Calculated properties

* SiH3⁺ + TaCl4 + 2e⁻ fragmentation channel of gas-phase Ta(SiH3)Cl4 under electron impact: B2GP-PLYP-D3(BJ)//ωB97X-D3(BJ) (remark: not checked against measurements) thermodynamic threshold energy at 0 K 10.06 eV
* the gas-phase dissociative electron attachment e⁻ + HNEt2 → NHEt⁻ + C2H5, parent molecule: diethylamine: r2SCAN-D4//ωB97X-D3(BJ) (remark: not checked against measurements) thermodynamic threshold energy at 0 K 2.65 eV
* SH⁺ + Y(SH) + 2e⁻ fragmentation channel of gas-phase Y(SH)2 under electron impact: ωB97M-V//ωB97X-D3(BJ) (remark: not checked against measurements) thermodynamic threshold energy at 0 K 13.91 eV
* gas-phase dissociative electron attachment e⁻ + Si(OMe)3(O2CH) → Si(OMe)3⁻ + O2CH: PBE0-D3(BJ)//ωB97X-D3(BJ) (remark: not checked against measurements) thermodynamic threshold energy at 0 K 3.90 eV
* gas-phase dissociative ionization e⁻ + PhSH → Ph⁺ + SH + 2 e⁻, parent molecule: benzenethiol: CCSD(T)//ωB97X-D3(BJ) (remark: not checked against measurements) thermodynamic threshold energy at 0 K 11.94 eV
* gas-phase ion-pair formation e⁻ + SiH(NHMe) → SiH⁻ + NHMe⁺ (rearranged) + e⁻: CCSD(T)//ωB97X-D3(BJ) (remark: not checked against measurements) thermodynamic threshold energy at 0 K 9.03 eV
* gas-phase dissociative ionization e⁻ + CF3OCH3 → CF3O⁺ (much stretched) + CH3 + 2 e⁻, parent molecule: methyl trifluoromethyl ether: ωB97M-V//ωB97X-D3(BJ) (remark: DFT may falsely share the charge between the ion's pieces) thermodynamic threshold energy at 0 K 16.88 eV
* dipolar dissociation (DD) channel e⁻ + SiHBrI → Br⁻ + [SiHI]⁺ + e⁻ (gas phase): ωB97M-V//ωB97X-D3(BJ) (remark: not checked against measurements) thermodynamic threshold energy at 0 K 8.05 eV